Formula & System & Functional & Remark & Core-level Co 2p3/2 binding energy (from the Fermi level, calibrated to one measured line) [eV] \\
\hline
clean (0001) surface of cobalt & surface Co atom (bonded to 9 Co, and to 2 C of the adsorbate; 0.2 Å above the adsorbate-free surface's top heavy atom) beside the adsorbed product of the step ZnEt2 → ZnEt* + Et*, coverage 1.19 per nm² & RPBE ΔSCF on r2SCAN+rVV10 geometries & its lab check passed, but had no case like this; its calibration, in a metal, may not carry over; the product may have lower forms; about the mean of a spin-split line & 778.18 \\